First-principles data

Bi2Sr3Te3 (No. 25) by r²SCAN → mean atomic volume 37 Å3/atom